Simulation summary

Crystal  Theory  Remark  Result
single Ru adatom on the W_0.75Ir_0.25 top layer of W(110)  transition-state theory on r2SCAN+rVV10  not checked against measurements; the added element's arrangement is assumed  rate per path of hopping in the easiest direction (25 °C) 6.7e-05 s⁻¹; rate per path of hopping in the easiest direction (100 °C) 0.13 s⁻¹; rate per path of hopping in the easiest direction (250 °C) 780 s⁻¹; rate per path of hopping in the easiest direction (400 °C) 95000 s⁻¹
single W adatom on the Mo_0.75Ni_0.25 top layer of Mo(110)  transition-state theory on r2SCAN+rVV10  not checked against measurements; the added element's arrangement is assumed  rate per path of hopping in the easiest direction (25 °C) 9.5e-11 s⁻¹; rate per path of hopping in the easiest direction (100 °C) 3.1e-06 s⁻¹; rate per path of hopping in the easiest direction (250 °C) 0.42 s⁻¹; rate per path of hopping in the easiest direction (400 °C) 300 s⁻¹
single W adatom on the Ru_0.75In_0.25 top layer of Ru(0001)  transition-state theory on RPBE with PBEsol's prefactor  not checked against measurements; the added element's arrangement is assumed  rate per path of hopping in the easiest direction (25 °C) 1.5e-24 s⁻¹; rate per path of hopping in the easiest direction (100 °C) 2.9e-17 s⁻¹; rate per path of hopping in the easiest direction (250 °C) 6.2e-09 s⁻¹; rate per path of hopping in the easiest direction (400 °C) 0.00025 s⁻¹
single Pt atom adsorbed on the pristine β-Si3N4(0001) surface  transition-state theory on PBEsol with r2SCAN+rVV10's prefactor  the same calculation in r2SCAN+rVV10 missed its lab check on barriers; the surface is metastable, as it has a lower form  rate per path of hopping in the easiest direction (25 °C) 1.7e-30 s⁻¹; rate per path of hopping in the easiest direction (100 °C) 5.5e-22 s⁻¹; rate per path of hopping in the easiest direction (250 °C) 2.7e-12 s⁻¹; rate per path of hopping in the easiest direction (400 °C) 6.5e-07 s⁻¹
single Cu adatom on a single pseudomorphic layer of Rh on Ir(111)  transition-state theory on RPBE with r2SCAN+rVV10's prefactor  not checked against measurements; the added element's arrangement is assumed; only a scale, as the barrier is under 3 kT  rate per path of hopping in the easiest direction (250 °C) 1.9e+11 s⁻¹; rate per path of hopping in the easiest direction (400 °C) 3.2e+11 s⁻¹
a single Ru adatom on Cu(111) under 3% of biaxial tension  transition-state theory on RPBE with r2SCAN+rVV10's prefactor  not checked against measurements; only a scale, as the barrier is under 3 kT  rate per path of hopping in the easiest direction (25 °C) 1e+12 s⁻¹; rate per path of hopping in the easiest direction (100 °C) 1.2e+12 s⁻¹; rate per path of hopping in the easiest direction (250 °C) 1.3e+12 s⁻¹; rate per path of hopping in the easiest direction (400 °C) 1.4e+12 s⁻¹
single Si atom adsorbed on the pristine β-Mo2N(001) surface  transition-state theory on r2SCAN+rVV10 with rev-vdW-DF2's prefactor  this method missed its lab check on barriers; the slab's magnetism may be an artefact  rate per path of hopping in the easiest direction (25 °C) 1.5e-14 s⁻¹; rate per path of hopping in the easiest direction (100 °C) 3.5e-09 s⁻¹; rate per path of hopping in the easiest direction (250 °C) 0.0045 s⁻¹; rate per path of hopping in the easiest direction (400 °C) 11 s⁻¹
single Cu adatom on the Co_0.75Ta_0.25 top layer of Co(0001)  transition-state theory on RPBE  not checked against measurements; the added element's arrangement is assumed  rate per path of hopping in the easiest direction (25 °C) 690000 s⁻¹; rate per path of hopping in the easiest direction (100 °C) 1.4e+07 s⁻¹; rate per path of hopping in the easiest direction (250 °C) 4.1e+08 s⁻¹; rate per path of hopping in the easiest direction (400 °C) 2.7e+09 s⁻¹
adsorbed Mo monomer on a pseudomorphic Ir double layer on Rh(111)  transition-state theory on r2SCAN+rVV10 with PBEsol's prefactor  not checked against measurements; the program warned about an electronic state; the slab's magnetism may be an artefact; the added element's arrangement is assumed  rate per path of hopping in the easiest direction (25 °C) 1600 s⁻¹; rate per path of hopping in the easiest direction (100 °C) 120000 s⁻¹; rate per path of hopping in the easiest direction (250 °C) 1.7e+07 s⁻¹; rate per path of hopping in the easiest direction (400 °C) 2.6e+08 s⁻¹
a single Cl adatom on bare tetragonal W2N(001), of the β-Mo2N type  transition-state theory on rev-vdW-DF2  the same calculation in r2SCAN+rVV10 missed its lab check on barriers; the surface is metastable, as it has a lower form; only a scale, as the barrier is under 3 kT  rate per path of hopping in the easiest direction (400 °C) 3.6e+11 s⁻¹
isolated Mo adatom on Zr(0001)  transition-state theory on RPBE with PBEsol's prefactor  the same calculation in r2SCAN+rVV10 missed its lab check on barriers; the program warned about an electronic state; functionals disagree on its spin; the slab's magnetism may be an artefact  rate per path of hopping in the easiest direction (25 °C) 3.9e+06 s⁻¹; rate per path of hopping in the easiest direction (100 °C) 5.6e+07 s⁻¹; rate per path of hopping in the easiest direction (250 °C) 1.2e+09 s⁻¹; rate per path of hopping in the easiest direction (400 °C) 6.2e+09 s⁻¹
lone Au atom adsorbed on H-covered Si(100)-2×1 (two H per dimer, one on each Si atom)  transition-state theory on rev-vdW-DF2  the same calculation in r2SCAN+rVV10 missed its lab check on barriers; the prefactor is assumed, and may be tenfold off  rate per path of hopping in the easiest direction (25 °C) 0.027 s⁻¹; rate per path of hopping in the easiest direction (100 °C) 26 s⁻¹; rate per path of hopping in the easiest direction (250 °C) 71000 s⁻¹; rate per path of hopping in the easiest direction (400 °C) 6.1e+06 s⁻¹
isolated Rh adatom on Ti(0001)  transition-state theory on PBEsol  the same calculation in r2SCAN+rVV10 missed its lab check on barriers; the program warned about an electronic state  rate per path of hopping in the easiest direction (25 °C) 1.3e+07 s⁻¹; rate per path of hopping in the easiest direction (100 °C) 1.5e+08 s⁻¹; rate per path of hopping in the easiest direction (250 °C) 2.4e+09 s⁻¹; rate per path of hopping in the easiest direction (400 °C) 1.1e+10 s⁻¹
one adsorbed Ag atom on the bare (10-10) surface of GaN  transition-state theory on HSE06//r2SCAN+rVV10 with r2SCAN+rVV10's prefactor  the same calculation in r2SCAN+rVV10 missed its lab check on barriers  rate per path of hopping in the easiest direction (25 °C) 300000 s⁻¹; rate per path of hopping in the easiest direction (100 °C) 7.3e+06 s⁻¹; rate per path of hopping in the easiest direction (250 °C) 2.8e+08 s⁻¹; rate per path of hopping in the easiest direction (400 °C) 2.1e+09 s⁻¹
a single Cu adatom on Ta(110) under 1.5% of biaxial compression  transition-state theory on RPBE with r2SCAN+rVV10's prefactor  not checked against measurements  rate per path of hopping in the easiest direction (25 °C) 2.9e+07 s⁻¹; rate per path of hopping in the easiest direction (100 °C) 2.5e+08 s⁻¹; rate per path of hopping in the easiest direction (250 °C) 2.8e+09 s⁻¹; rate per path of hopping in the easiest direction (400 °C) 1.1e+10 s⁻¹
isolated Mo adatom on Al(110)  transition-state theory on r2SCAN+rVV10  this method missed its lab check on barriers; the adatom is metastable, as it's lower once it enters or rearranges the surface; the prefactor is assumed, and may be tenfold off  rate per path of hopping in the easiest direction (25 °C) 2.6e+10 s⁻¹; rate per path of hopping in the easiest direction (100 °C) 7.4e+10 s⁻¹